{"compound": "tetragonal Cd5FeY", "space_group": "P4/mmm", "system": "+1.6% biaxial strain in the (110) plane", "method": "HSE12", "remark": "not the ground state", "average DOS within approximately ±0.4 eV of the Fermi level [states/eV per atom]": 0.433, "largest local magnetic moment (spin contribution) [μ_B]": 3.181}